Computed values

Formula  Space group  System  Functional  Remark  Result
ferroelectric lithium niobate  R3c  C atom occupying a Nb lattice site  r2SCAN with HSE06 band edges  this method missed its lab check  maximum stable charge state, q_max 3 e; lowest stable charge state -1 e
cubic zinc telluride  F-43m  Ta atom occupying a Zn lattice site  DD-RSH-CAM  -  maximum stable charge state, q_max 2 e
Ti adsorbed on a freestanding phosphorene monolayer  -  -  hybrid DFT (HSE06)  -  highest thermodynamically stable charge state 1 e; most negative stable charge state 0.00 e
C-type dysprosium oxide  -  Ge atom occupying a Dy lattice site, on the 8a site with 6 O neighbours at a mean 2.28 Å  DD-RSH-CAM  this method missed its lab check  maximum stable charge state, q_max 1 e; lowest stable charge state -1 e
zircon-type ZrSiO4  -  Na in an interstitial position  r2SCAN with HSE06 band edges  a lower state may be missing  maximum stable charge state, q_max 1 e; lowest stable charge state 0.00 e
monoclinic ordered Ga0.125Al0.875N  Cm  B atom occupying an Al lattice site, an ordered alloy, on the 4b site with 4 N neighbours at a mean 1.89 Å  hybrid DFT (HSE06)  a charge may not be stable  maximum stable charge state, q_max 2 e; lowest stable charge state 0.00 e
ferroelectric lithium tantalate  -  Mo atom occupying a Li lattice site  DD-RSH-CAM  a further charge may be stable  maximum stable charge state, q_max 5 e; lowest stable charge state -1 e
hexagonal lanthanum oxide  -  Zn in an interstitial position  hybrid DFT (HSE06)  a lower state may be missing; a further charge may be stable; this method missed its lab check  maximum stable charge state, q_max 2 e; lowest stable charge state -3 e
tetragonal ordered Ge0.25Si0.75  P-4m2  Zn atom occupying a Ge lattice site, an ordered alloy  DD-RSH-CAM  a further charge may be stable; this method missed its lab check  maximum stable charge state, q_max 0.00 e
w-aluminum nitride  -  Sn atom occupying an Al lattice site  hybrid DFT (HSE06)  this method missed its lab check  maximum stable charge state, q_max 1 e; lowest stable charge state -1 e
2H-tungsten diselenide  -  Re atom occupying a W lattice site  r2SCAN+rVV10 with HSE06 band edges  -  maximum stable charge state, q_max 1 e
zincblende indium phosphide  F-43m  H atom occupying a P lattice site  DD-RSH-CAM  -  maximum stable charge state, q_max 2 e; lowest stable charge state 0.00 e